Simulation summary

Q: What does DFT (PBEsol) give for Mo Σ7 (321)[-111] symmetric tilt GB (bcc) containing La (one solute atom per 0.93 nm²) (remark: only its sign in r2SCAN was checked against measurements)?
A: The Δ(2γ_int) per solute atom in the Rice-Wang model, solute at its most stable site on either fracture surface (negative = embrittling) is -2.51 eV.

Q: What does RPBE give for Mo at the Cu(111)‖3C-SiC(111) coincidence interface, SiC being Si-terminated (one solute atom per 0.72 nm², matched at 13:9 surface cells, rotated by 13.9°, SiC strained by -1.4% and -1.4%) (remark: the same calculation in r2SCAN missed its lab check; an idealized interface, with no sites tried inside the SiC; the conductor would break within itself first)?
A: The free-surface minus interface segregation energy per solute atom (Rice-Wang, negative = embrittling), with the solute on the Cu fracture surface is 1.03 eV.